Simulation summary

Crystal; Symmetry; Functional; net magnetic moment μ [μB per atom]
Fe7(AsO4)6; P-1; r2SCAN+U; 0.00
MgV3O6; P1; r2SCAN+U; 0.50
Sr3CrSn2O9; C2/m; r2SCAN+U; 0.00
ZnF3; R-3c; DFT (r2SCAN); 0.25
YbCrTeO6; P-31c; r2SCAN+U; 0.00
melilite-type Ba2MnSi2O7; -; r2SCAN+U; 0.00
low-temperature NaTiSi2O6 pyroxene; -; r2SCAN+U; 0.00
Cs2MnV2O6Br2; Cmm2; r2SCAN+U; 0.00
CuCoP2O7; P1; r2SCAN+U; 0.00
Ba2TaVO6; I4/mmm; r2SCAN+U; 0.00
GdBiO4; P21/c; DFT (r2SCAN); 0.00
EuCuTeF; P4/nmm; DFT (r2SCAN); 1.75